Simulation summary

Task: estimate the GGA-PBEsol result for MgLu2HfO6 (R-3).
Answer: bulk modulus 114 GPa

Q: What does PET-MAD-S 1.6 (machine-learned potential) give for BeZnTe$_2$ (I$\bar{4}$2d)?
A: The bulk modulus is 50 GPa.

Task: estimate the GGA-PBEsol result for MgY3O (Pmmm).
Answer: bulk modulus 62 GPa

Q: What does HSE06 give for Pt$_2$CuZn (Cmmm)?
A: The bulk modulus is 191 GPa.

Task: estimate the HSE06 result for ScHfP2 (P4/mmm).
Answer: bulk modulus 131 GPa

Task: estimate the HISS result for Pd$_2$AgSb (Fm$\bar{3}$m).
Answer: bulk modulus 135 GPa

Q: What does PET-OMAD-S (machine-learned potential) give for Sc2AlGa (P4/mmm)?
A: The bulk modulus is 78 GPa.

Q: What does BEEF-vdW give for Sr$_2$BN$_2$I (R$\bar{3}$m)?
A: The bulk modulus is 40 GPa.

Q: What does GGA-PBEsol give for FeRu$_3$Al$_4$ (P4/mmm)?
A: The bulk modulus is 201 GPa.

Task: estimate the GGA-PBEsol result for Y$_2$LaNi (P4mm).
Answer: bulk modulus 49 GPa

Task: estimate the GGA-PBEsol result for MgHgCdS$_3$ (Imm2).
Answer: bulk modulus 59 GPa

Q: What does PET-OMAD-S (machine-learned potential) give for SrAgAs (P63/mmc)?
A: The bulk modulus is 53 GPa.

Q: What does GGA-PBEsol give for Mg$_3$HgZn$_2$Te$_6$ (P3m1)?
A: The bulk modulus is 40 GPa.

Task: estimate the PET-OMat-S (machine-learned potential) result for ordered In$_{0.5}$Al$_{0.5}$Zr$_3$ (P4/mmm).
Answer: bulk modulus 93 GPa

Task: estimate the MACE-MPA-0+D3(BJ) (machine-learned potential) result for K$_3$Al$_2$GaSb$_3$H$_3$ (Cm).
Answer: bulk modulus 27 GPa

Task: estimate the HSE06 result for WPd$_2$Ag (P4/mmm).
Answer: bulk modulus 176 GPa